Computed values

According to r²SCAN, Zr4Ru3Ag2 [I4/mmm] has a density of 9.05 g/cm³, an energy above competing phases of 49 meV/atom, a cohesive energy of 5.72 eV/atom and a states at Fermi level of 0.57 per eV per atom.